Simulation summary

Crystal  Symmetry  Method  Remark  Result
1L ZrS<sub>3</sub> in contact with Pb(111)  -  r2SCAN+rVV10 with HSE06 band edges  this method failed a lab check: a barrier's change between two contacts, against spectra  Schottky barrier height for electrons 0.0637 eV; Schottky barrier height for holes 1.96 eV
Si(110) on a Bi<sub>2</sub>Sn<sub>2</sub>O<sub>7</sub>(110) substrate  -  r2SCAN+rVV10  -  separation work 1.60 J m⁻²; shortest film–substrate distance 1.64 Å; interface dipole (ID) 0.130 eV
I4/mcm SrS2(112) on Pnma LaYO3(100)  -  r2SCAN+rVV10  -  separation work 1.45 J m⁻²; shortest film–substrate distance 2.32 Å; interface dipole (ID) -0.345 eV
BaF<sub>2</sub>(111) on a CuPN<sub>2</sub>(100) substrate  -  r2SCAN+rVV10  -  separation work 0.605 J m⁻²; shortest film–substrate distance 1.96 Å; interface dipole (ID) -1.13 eV
interface of Ga<sub>0.5</sub>In<sub>0.5</sub>P with In<sub>0.5</sub>Al<sub>0.0625</sub>Ga<sub>0.4375</sub>As<sub>0.3125</sub>P<sub>0.6875</sub> on GaAs(001)  -  HSE06 with spin–orbit coupling  -  conduction band offset ΔE<sub>c</sub> (positive if lower in the first layer) -0.130 eV; valence band offset ΔE<sub>v</sub> (positive if lower in the second layer) -0.203 eV; theoretical bandgap of the first layer 1.94 eV; theoretical bandgap of the second layer 1.61 eV
NiTiO<sub>3</sub>(0001) on a MgBr<sub>2</sub>(0001) substrate  -  r2SCAN+rVV10  -  separation work 0.316 J m⁻²; shortest film–substrate distance 2.90 Å; interface dipole (ID) 0.414 eV
L12 Cu<sub>3</sub>Al  -  DFT (r2SCAN)  -  magnetic moment per atom 0.00 μB per atom
Hf(10-11) contact on Cu<sub>2</sub>ZnSiTe<sub>4</sub>(001), coincidence cell 2  -  r2SCAN+rVV10 with HSE06 band edges  this method failed a lab check: a barrier's change between two metals on one substrate  Schottky barrier height for electrons 0.777 eV; Schottky barrier height for holes 0.101 eV
Ga1 Ni1 Zr1  No. 189  DFT (r2SCAN)  -  density ρ 7.82 g/cm³; signed distance to the hull of all other phases (positive above) -45 meV per atom; cohesive energy 5.09 eV/atom; N(E<sub>F</sub>) 0.29 per eV per atom
TiIr<sub>3</sub>(110) contact on monoclinic Al<sub>2</sub>O<sub>3</sub>(100)  -  r2SCAN+rVV10 with HSE06 band edges  this method failed a lab check: a barrier's change between two metals on one substrate  Schottky barrier height for electrons 2.48 eV; Schottky barrier height for holes 4.16 eV
CaSb<sub>2</sub>O<sub>6</sub>(10-12) with a Zr<sub>3</sub>GeO<sub>8</sub>(001) overlayer  -  r2SCAN+rVV10 with HSE06 band edges  -  valence band offset ΔE<sub>v</sub> (positive if lower in the substrate) -0.387 eV; conduction band offset ΔE<sub>c</sub> (positive if lower in the substrate) 0.525 eV
ZnO(10-10) with a Cu<sub>2</sub>HgSiSe<sub>4</sub>(110) overlayer  -  r2SCAN+rVV10 with HSE06 band edges  -  valence band offset ΔE<sub>v</sub> (positive if lower in the substrate) 1.88 eV; conduction band offset ΔE<sub>c</sub> (positive if lower in the substrate) 0.397 eV
Bi<sub>2</sub>Te<sub>3</sub>(0001) on a Sb<sub>2</sub>Se<sub>3</sub>(101) substrate  -  r2SCAN+rVV10  -  separation work 0.187 J m⁻²; shortest film–substrate distance 3.40 Å; interface dipole (ID) 0.0522 eV
1L PdS<sub>2</sub> in contact with CoSi<sub>2</sub>(110)  -  r2SCAN+rVV10  the sheet didn't stay whole  unrelaxed interfacial cleavage energy 1.41 J m⁻²; interface distance d 2.18 Å; contact work function 5.01 eV; vacuum level with the sheet relative to that without it 0.241 eV
YN(100) on a tetragonal BaTiO<sub>3</sub>(100) substrate  -  r2SCAN+rVV10  -  separation work 1.65 J m⁻²; shortest film–substrate distance 1.95 Å; interface dipole (ID) -1.76 eV
WSi<sub>2</sub>(101) contact on LaYO<sub>3</sub>(001)  -  r2SCAN+rVV10 with HSE06 band edges  this method failed a lab check: a barrier's change between two metals on one substrate  Schottky barrier height for electrons 2.74 eV; Schottky barrier height for holes 3.62 eV
NdS(100) on a RbLuSe<sub>2</sub>(11-20) substrate, coincidence cell 2  -  r2SCAN+rVV10  -  shortest film–substrate distance 2.85 Å; interface dipole (ID) -0.0549 eV
Ag2 Ge1 O3  No. 19  DFT (r2SCAN)  -  magnetic moment per atom 0.00 μB per atom
Mg(0001) contact on rhombohedral LaAlO<sub>3</sub>(0001)  -  r2SCAN+rVV10 with HSE06 band edges  this method failed a lab check: a barrier's change between two metals on one substrate  Schottky barrier height for electrons 0.379 eV; Schottky barrier height for holes 4.86 eV
Fm-3m Rh(110) on I-43d Bi4Ge3O12(110)  -  r2SCAN+rVV10 with HSE06 band edges  this method failed a lab check: a barrier's change between two metals on one substrate  Schottky barrier height for electrons 2.22 eV; Schottky barrier height for holes 2.36 eV
Al<sub>2</sub>O<sub>3</sub> with a ScTa overlayer  -  r2SCAN with HSE06 band edges  a learned potential made the glass; doubtful  Schottky barrier height for holes 4.80 eV
NaTaO<sub>3</sub>(010)–Sb(0001) interface  -  r2SCAN+rVV10  -  interface spacing 2.49 Å
ScPd<sub>3</sub>(110) contact on ZnSe(110)  -  r2SCAN+rVV10 with HSE06 band edges  this method failed a lab check: a barrier's change between two metals on one substrate  Schottky barrier height for electrons 1.23 eV; Schottky barrier height for holes 1.11 eV
CuSe<sub>2</sub>(010) on a TiS<sub>2</sub>(0001) substrate  -  r2SCAN+rVV10  this method failed a lab check: work of separation  separation work 0.326 J m⁻²